Computed values

A sheet of VTe2 (+1.5% uniaxial strain in its plane, at right angles to a shortest lattice vector) was studied in DFT (PBE), where its work function φ equals 4.60 eV. Within DFT (PBEsol), a sheet of ordered Hf0.5Zr0.5Se5 (+1% in-plane biaxial strain) (remark: doubtful) is found to have a work function φ of 5.11 eV.